Computed values

r2SCAN meta-GGA predicts that orthorhombic Ag1 Cu4 in Pmmn, no. 59 has an electrons per atom (filled shells, Cu 3d) of 9.8, a band centre from the Fermi level (filled shells, Cu 3d) of -2.94 eV, an electrons per atom (filled shells, Ag 4d) of 9.9 and a band centre from the Fermi level (filled shells, Ag 4d) of -5.01 eV. r2SCAN+SOC gives cubic Ga1 Rh1 Ru1 V1 in F-43m, no. 216 a spin magnetisation of 0.21 T. r2SCAN meta-GGA gives orthorhombic Pr3 Zn11 in Immm, no. 71 a permittivity at 633 nm (ε1) of -5.9 and a permittivity at 633 nm (ε2) of 23. r2SCAN meta-GGA predicts that Rh3Be5 in Cmmm has an absorption of a small sphere in water (400 to 700 nm) of 14 μm²/μm³ and an absorption of a small sphere in water (700 to 1350 nm) of 4.6 μm²/μm³. r2SCAN meta-GGA predicts that orthorhombic Cm2SnS5 in Pbam, no. 55 has a sizes of spin moments (with spin-orbit coupling, Cm) of 6.53 μB. r2SCAN+rVV10 predicts that triclinic Cl8 Os1 Zn2 in P-1, no. 2 has a nearest neighbours (Os–Cl) of 2.31 Å and a nearest neighbours (Zn–Cl) of 2.31 Å. r2SCAN meta-GGA gives orthorhombic Al2 Cu1 Mg1 in Cmcm, no. 63 a nearest neighbours (Cu–Al) of 2.49 Å and a nearest neighbours (Mg–Cu) of 2.63 Å. r2SCAN meta-GGA gives tetragonal In2 Y1 Zn1 in P4/mmm, no. 123 a nearest neighbours (In–In) of 3.16 Å and a nearest neighbours (Y–Zn) of 3.16 Å. r2SCAN meta-GGA predicts that tetragonal Ga1 Ni8 in I4/mmm, no. 139 has a reflectance (450 nm) of 61 %, a reflectance (550 nm) of 66 %, a reflectance (633 nm) of 66 % and a reflectance (650 nm) of 66 %. r2SCAN meta-GGA predicts that rhombohedral Cr1 Mn4 S8 in R-3m, no. 166 has a resistivity times mean free path along worst axis of 38.2 ×10⁻¹⁶ Ω m² and a spin polarisation of current of 94 %. r2SCAN meta-GGA gives orthorhombic In1 Ir1 Y3 in Fmmm, no. 69 an energy of formation of -0.66 eV/atom. r2SCAN meta-GGA predicts that trigonal Cr1 Mn1 Sb2 in P-3m1, no. 164 has a nearest neighbours (Cr–Sb) of 2.78 Å and a nearest neighbours (Mn–Sb) of 2.81 Å.